Computed values

At the GGA-PBEsol level, C3Si2Sn [#44] shows a computed energy band gap of 1.02 eV.
At the LDA+SOC level, BeK3RbSb2 [#160] shows a computed energy band gap of 0.71 eV.
At the HISS level, Rh5Sn3 [#65] shows a computed energy band gap of 0.00 eV.
At the GGA-PBEsol level, Mg2ZnO3 [P4/nmm] shows a computed energy band gap of 2.23 eV.
At the PBEsol+DMFT level, MoRu [#187] shows a computed energy band gap of 0.00 eV. In the lab, Mo0.5Ru0.5 (alloy) shows a band gap of 0 eV (a metal, no gap).
At the r2SCANh level, GeHf3O8 [#47] shows a computed energy band gap of 3.08 eV.
According to DD-RSH-CAM, CdCsCuSe2 [#67] (same cell size and shape as CsMgCuSe2) has a computed energy band gap of 3.58 eV.
At the HSE level, CaNbO6Ta [#8] shows a computed energy band gap of 5.42 eV.
At the GGA-PBEsol level, Sr2ZnGa3Al4 [P-4m2] (on the lattice of La2ZnGa3Al4) shows a computed energy band gap of 0.00 eV.
At the HSE level, FeMn4 [#87] (same cell size and shape as FeNi4) shows a computed energy band gap of 0.00 eV.
According to GGA-PBEsol, GaB3P2Sb2 [Cmm2] (on the lattice of AlB3P2Sb2) has a computed energy band gap of 0.00 eV.
According to r2SCAN0, CsMg2Cd2P3 [R-3m] has a computed energy band gap of 2.16 eV.
According to PBE0-1/3+SOC, Be2MgS2Se [#9] (uniaxial [001] strain of +2.4%) has a computed energy band gap of 5.08 eV.
According to HISS, chalcopyrite CdGeP2 [#122] has a computed energy band gap of 2.25 eV. Experiment gives it a band gap of 1.72 eV (chalcopyrite, 300 K, direct, undoped).
According to LDA, Br6K2LaRb [#146] ((0001) in-plane biaxial strain of -0.5%) has a computed energy band gap of 4.29 eV.
At the HSEsol level, BeSeTe4Zn4 [#44] ((100) in-plane biaxial strain of +0.5%) shows a computed energy band gap of 2.23 eV.
According to LC-ωPBE+SOC, ordered In0.5Al0.5As0.5Sb0.5 [#17] has a computed energy band gap of 4.91 eV.
According to MS2, BrCs [#194] (starting from the P63/mmc structure) has a computed energy band gap of 4.66 eV. In experiments on BrCs (CsCl type, Pm-3m), the band gap is 7.3 eV (mostly low-temperature values).
At the HSE03 level, CGaMo2 MAX phase shows a computed energy band gap of 0.00 eV. Measurements on it find a band gap of 0 eV (MAX phase, a metal, no gap).
At the HSE06+D3(BJ) level, Hf3S2Se2Te2 [#156] ((0001) in-plane biaxial strain of -2.25%) shows a computed energy band gap of 0.00 eV.
At the HSE level, CHfInTa [#187] shows a computed energy band gap of 0.00 eV.
At the r²SCAN level, GeMgO2 [#186] shows a computed energy band gap of 1.67 eV.
According to HSE, Hf4CO3 [P4/mmm] (on the lattice of Hf4CN3) has a computed energy band gap of 0.00 eV.
At the HSE level, CsF6I [#166] shows a computed energy band gap of 5.33 eV.